Computed values

compound & symmetry & case & theory & remark & result \\
\hline
CdYCsBr₆ & P312, #149 & - & DFT-PBEsol & doubtful & direction-averaged hole mass mh (harmonic mean) 3.666 m_0 \\
SrNi4Sn2 & I4/mcm & (101) surface, 10.9 Å film & DFT-r2SCAN & - & avg. NN distance rNN 2.533 Å; slab thickness d between the centres of the outermost atoms 9.951 Å; closest atom–atom distance 2.299 Å \\
Al₃Ni₂Ru₃Ti₂ & P4mm, #99 & (110) face, 4.3 Å thick film & DFT-r2SCAN & - & avg. NN distance rNN 2.455 Å; slab thickness d between the centres of the outermost atoms 2.205 Å; closest atom–atom distance 2.425 Å \\
GaPt₂Mg₄Si & P6̄m2, #187 & - & DFT-PBEsol & - & DOS within ~0.2 eV of EF 0.163 states/eV per atom; arithmetic mean of the Voigt and Reuss shear moduli 61.64 GPa; VRH Young's modulus 153.9 GPa; elastic modulus C11 220.0 GPa; elastic modulus C12 106.1 GPa; elastic modulus C13 33.55 GPa \\